DFT results

We ran PBEsol ΔSCF on r2SCAN+rVV10 geometries on a surface Mo atom (bonded to 10 Mo, and to O of the adsorbate; level with the adsorbate-free surface's top heavy atom; one of 2 alike) beside intact adsorbed acetone on clean Mo(110) (coverage 0.89 × 10¹⁴ cm⁻²) and found that its Mo 3d5/2 BE (vs. E_F, one-point calibration to experiment) is 227.82 eV and its Mo 3d5/2 BE shift from the substrate signal is -0.07 eV.